Simulation summary

RbMnBr3 [P63cm] by r2SCAN+U+rVV10 → electron density-of-states effective mass 5.0 mₑ, electron effective density of states (Nc) at 300 K 2.8e+20 cm^-3, energy separation to the next conduction band of the same spin 0.00 eV, m_h* 7.4 mₑ, hole DOS effective mass 11 mₑ, effective DOS N_v (T = 300 K) 8.5e+20 cm^-3
Sr5As4 [Cmce] by r2SCAN+rVV10 → electron density-of-states effective mass 3.3 mₑ, electron effective density of states (Nc) at 300 K 1.5e+20 cm^-3, energy difference between the first and second conduction bands 0.00 eV, m_h* 0.85 mₑ, hole DOS effective mass 2.0 mₑ, effective DOS N_v (T = 300 K) 6.9e+19 cm^-3
C26H32N10NiS2 [P-1] by r2SCAN+rVV10 → electron density-of-states effective mass 7.9 mₑ, electron effective density of states (Nc) at 300 K 5.5e+20 cm^-3, energy separation to the next conduction band of the same spin 0.16 eV, energy separation to the opposite-spin conduction band minimum 0.32 eV, hole DOS effective mass 9.3 mₑ, effective DOS N_v (T = 300 K) 7.2e+20 cm^-3
Tl2PtTe3O12 [R-3m] by r²SCAN → electron density-of-states effective mass 4.2 mₑ, electron effective density of states (Nc) at 300 K 2.2e+20 cm^-3, energy difference between the first and second conduction bands 0.70 eV, m_h* 2.7 mₑ, hole DOS effective mass 5.8 mₑ, effective DOS N_v (T = 300 K) 3.5e+20 cm^-3
CsBaSbF6 [P3] by r²SCAN → electron density-of-states effective mass 4.3 mₑ, electron effective density of states (Nc) at 300 K 2.3e+20 cm^-3, energy difference between the first and second conduction bands 0.24 eV, m_h* 9.5 mₑ, hole DOS effective mass 15 mₑ, effective DOS N_v (T = 300 K) 1.4e+21 cm^-3
Tb3YN4 [Cmmm] by r²SCAN → electron density-of-states effective mass 0.55 mₑ, electron effective density of states (Nc) at 300 K 1e+19 cm^-3, energy difference between the first and second conduction bands 0.00 eV, m_h* 0.48 mₑ, hole DOS effective mass 1.2 mₑ, effective DOS N_v (T = 300 K) 3.2e+19 cm^-3
C8H4F6N4Zn [P64] by r2SCAN+rVV10 → electron density-of-states effective mass 7.8 mₑ, electron effective density of states (Nc) at 300 K 5.5e+20 cm^-3, energy difference between the first and second conduction bands 0.00 eV, m_h* 18 mₑ, hole DOS effective mass 15 mₑ, effective DOS N_v (T = 300 K) 1.5e+21 cm^-3
K2Hg(SO4)2 [R-3m] by r²SCAN → electron density-of-states effective mass 0.62 mₑ, electron effective density of states (Nc) at 300 K 1.2e+19 cm^-3, m_h* 4.2 mₑ, hole DOS effective mass 8.0 mₑ, effective DOS N_v (T = 300 K) 5.6e+20 cm^-3, E(VB) − E(VB−1) 0.00 eV
Ba7SiO4(BO3)3Br [P63mc] by r²SCAN → electron density-of-states effective mass 2.5 mₑ, electron effective density of states (Nc) at 300 K 9.9e+19 cm^-3, energy difference between the first and second conduction bands 0.00 eV, m_h* 12 mₑ, hole DOS effective mass 14 mₑ, effective DOS N_v (T = 300 K) 1.3e+21 cm^-3
wollastonite (CaSiO3) [P-1] by r²SCAN → electron density-of-states effective mass 0.50 mₑ, electron effective density of states (Nc) at 300 K 8.9e+18 cm^-3, energy difference between the first and second conduction bands 1.47 eV, m_h* 11 mₑ, hole DOS effective mass 9.3 mₑ, effective DOS N_v (T = 300 K) 7.1e+20 cm^-3
CsInAl2Cl8 [R-3] by r2SCAN+rVV10 → electron density-of-states effective mass 0.71 mₑ, electron effective density of states (Nc) at 300 K 1.5e+19 cm^-3, energy difference between the first and second conduction bands 0.60 eV, m_h* 11 mₑ, hole DOS effective mass 15 mₑ, effective DOS N_v (T = 300 K) 1.5e+21 cm^-3
Pu2Br3F2 [C2/m] by r2SCAN+rVV10 → electron density-of-states effective mass 9.4 mₑ, electron effective density of states (Nc) at 300 K 7.2e+20 cm^-3, energy separation to the next conduction band of the same spin 0.16 eV, energy separation to the opposite-spin conduction band minimum 1.49 eV, m_h* 37 mₑ, hole DOS effective mass 17 mₑ
ordered SrSe0.5S0.5 [P4/mmm] by r2SCAN+rVV10 → electron density-of-states effective mass 0.89 mₑ, electron effective density of states (Nc) at 300 K 2.1e+19 cm^-3, energy difference between the first and second conduction bands 0.00 eV, m_h* 0.85 mₑ, hole DOS effective mass 1.7 mₑ, effective DOS N_v (T = 300 K) 5.6e+19 cm^-3
γ-Ba4Ta2O9 [P63/m] by r²SCAN → electron density-of-states effective mass 2.4 mₑ, electron effective density of states (Nc) at 300 K 9e+19 cm^-3, energy difference between the first and second conduction bands 0.08 eV, m_h* 6.5 mₑ, hole DOS effective mass 13 mₑ, effective DOS N_v (T = 300 K) 1.2e+21 cm^-3
Mg2In2Te5 [P-3m1] by r2SCAN+rVV10 → electron density-of-states effective mass 0.16 mₑ, electron effective density of states (Nc) at 300 K 1.6e+18 cm^-3, energy difference between the first and second conduction bands 0.79 eV, m_h* 1.2 mₑ, hole DOS effective mass 4.8 mₑ, effective DOS N_v (T = 300 K) 2.6e+20 cm^-3
NaBaScBr6 [P-31c] by r2SCAN+rVV10 → electron density-of-states effective mass 19 mₑ, electron effective density of states (Nc) at 300 K 2e+21 cm^-3, energy difference between the first and second conduction bands 0.00 eV, m_h* 4.7 mₑ, hole DOS effective mass 10 mₑ, effective DOS N_v (T = 300 K) 8.3e+20 cm^-3